Pb4SSe2Te (R3m, rhombohedral), R3m-type order, 10% pairs of dissimilar atoms by r2SCAN+SOC (remark: doubtful: it includes the strain energy of another functional's geometry) => E_rel (reference: R3m ordering, 20% unlike pairs) 0.473 meV/atom
ScIn2Al2N5 (R3m, rhombohedral), R3m-type order, 40% pairs of dissimilar atoms by r2SCAN meta-GGA => E_rel (reference: R3m ordering, 20% unlike pairs) -9.036 meV/atom